| Formula | Symmetry | System | Theory | Remark | Surface energy [J/m²] |
|---|---|---|---|---|---|
| CdHg2STe2(11-20) slab | P3m1 | 4.5 Å film | PET-MAD-S 1.6 (machine-learned potential) | - | 0.17 |
| MnP-type IrSi(100) slab | Pnma | 5.5 Å film | GGA-PBE | doubtful: it includes the strain energy of another functional's geometry | 2.52 |
| pseudobrookite-type MgTi2O5(001) slab | - | 10.1 Å film | GGA-PBEsol | doubtful: it includes the strain energy of another functional's geometry | 1.28 |
| SnSeS(110) slab | Imma | 5.3 Å film | GGA-PBE | doubtful: it includes the strain energy of another functional's geometry | 0.23 |
| CsCl-type FeRh(110) slab | - | 8.5 Å film | optB88-vdW | doubtful: it includes the strain energy of another functional's geometry | 2.20 |
| Tl6TeO6(0001) slab | R-3 | 3.7 Å film | GGA-PBE | - | 0.04 |
| Au3Cd2 intermetallic | C2/m | (001) slab, 4.7 Å film | PET-OMat-S (machine-learned potential) | - | 0.59 |
| In2AlSb3 | I-4m2 | (100) surface, 9.1 Å film | GGA-PBEsol | - | 0.49 |